| Formula | Symmetry | Case | Theory | Remark | Result |
|---|---|---|---|---|---|
| Cu6SnO8 | Fm-3m | neutral Sn-on-Cu antisite, 30-atom cell | PBEsol | - | near-Fermi-level density of states (DOS, window half-width ≈ 0.4 eV) 0.435 states/eV per atom |
| La2Ni3Pd3Au | Cm | - | HSE06 | - | near-Fermi-level density of states (DOS, window half-width ≈ 0.4 eV) 0.390 states/eV per atom |
| Ba2Ir3O8 | #12 | F at the O position (site 2 of 3), 1 in 16 | HSE06 | doubtful: the average over energy may be far from the value at the Fermi level itself, and can even change the other way | near-Fermi-level density of states (DOS, window half-width ≈ 0.4 eV) 0.203 states/eV per atom |
| V7Ni | #139 | Co at the Ni position, 1 in 4 | PBEsol | - | near-Fermi-level density of states (DOS, window half-width ≈ 0.4 eV) 1.098 states/eV per atom |
| Ti10PtSb5 | #97 | neutral Ti on the Sb site (next to 2 Pt and 8 Ti), 32-atom cell | r2SCAN | - | near-Fermi-level density of states (DOS, window half-width ≈ 0.4 eV) 0.871 states/eV per atom |
| In2Te | #164 | - | r2SCAN | doubtful | near-Fermi-level density of states (DOS, window half-width ≈ 0.4 eV) 0.261 states/eV per atom |
| Nb4W2SiGe3 | #38 | - | LDA | - | near-Fermi-level density of states (DOS, window half-width ≈ 0.4 eV) 0.606 states/eV per atom; mixing energy relative to Nb2WSi2 and Nb2WGe2 in the P4/mbm structure 0.316 meV/atom |
| La2Ir3PtSn4 | #115 | neutral missing La atom, 30-atom cell | PBEsol | - | near-Fermi-level density of states (DOS, window half-width ≈ 0.4 eV) 0.660 states/eV per atom |
| Fe25Ir2 | #71 | close pair | HSE06 | - | near-Fermi-level density of states (DOS, window half-width ≈ 0.4 eV) 0.486 states/eV per atom; spin polarisation near the Fermi level -53.44 %; maximum local spin moment 3.035 μ_B |
| Mn2AlB2 MAB phase | - | Sn at the Al position, 1 in 5 | HSE06 | - | near-Fermi-level density of states (DOS, window half-width ≈ 0.4 eV) 0.267 states/eV per atom; spin polarisation near the Fermi level -54.11 %; total spin moment per cell 25.86 μ_B; maximum local spin moment 2.763 μ_B |
| RhZn2Ga | #123 | Co at the Rh position, 1 in 8 | PBEsol | - | near-Fermi-level density of states (DOS, window half-width ≈ 0.4 eV) 0.422 states/eV per atom |
| CoNi5Si6 | #25 | neutral missing Si atom (site 4 of 6), 48-atom cell | PBEsol | - | near-Fermi-level density of states (DOS, window half-width ≈ 0.4 eV) 0.306 states/eV per atom; spin polarisation near the Fermi level -7.78 %; total spin moment per cell 1.17 μ_B; maximum local spin moment 0.603 μ_B |
| Ta2N | #162 | Na at the Ta position, 1 in 18 | HSE06 | - | near-Fermi-level density of states (DOS, window half-width ≈ 0.4 eV) 0.236 states/eV per atom |
| K3Na3Nb8P5O35 | #155 | - | LDA | - | near-Fermi-level density of states (DOS, window half-width ≈ 0.4 eV) 0.152 states/eV per atom |
| WPt6In | #123 | Sn at the In position, 1 in 4 | r2SCAN | - | near-Fermi-level density of states (DOS, window half-width ≈ 0.4 eV) 0.643 states/eV per atom |
| Sr2IrGa2 | #12 | neutral missing Sr atom (next to 5 Ga and 3 Ir), 30-atom cell | HSE06 | - | near-Fermi-level density of states (DOS, window half-width ≈ 0.4 eV) 0.537 states/eV per atom |
| Pt10GeSi4 | #2 | - | r2SCAN+SOC | - | near-Fermi-level density of states (DOS, window half-width ≈ 0.4 eV) 0.243 states/eV per atom |
| Ca2AgSi3 | Fmmm | As substituting for Si (site 2 of 2), 1 in 12 | HSE06 | - | near-Fermi-level density of states (DOS, window half-width ≈ 0.4 eV) 0.194 states/eV per atom |
| CsCl-type RhIn | Pm-3m | Ni substituting for Rh, 12.5% Ni | HSE06 | - | near-Fermi-level density of states (DOS, window half-width ≈ 0.4 eV) 0.416 states/eV per atom |
| La14YAl | #123 | neutral Al on the La site (site 1 of 5), 32-atom cell | PBEsol | - | near-Fermi-level density of states (DOS, window half-width ≈ 0.4 eV) 1.407 states/eV per atom |
| Mg2Cu3Ga | #194 | - | LDA | - | near-Fermi-level density of states (DOS, window half-width ≈ 0.4 eV) 0.273 states/eV per atom |
| Ta2W3Mo2 | #12 | neutral missing W atom (8-fold site), 28-atom cell | r2SCAN+D3(BJ)-ATM+SOC | - | near-Fermi-level density of states (DOS, window half-width ≈ 0.4 eV) 0.580 states/eV per atom |
| HfNb2WN2 | #99 | neutral missing Nb atom (site 1 of 2), 24-atom cell | r2SCAN | - | near-Fermi-level density of states (DOS, window half-width ≈ 0.4 eV) 0.567 states/eV per atom |
| W3P | #5 | Te at the P position, 1 in 8 | vdW-DF-C09 | - | near-Fermi-level density of states (DOS, window half-width ≈ 0.4 eV) 0.622 states/eV per atom |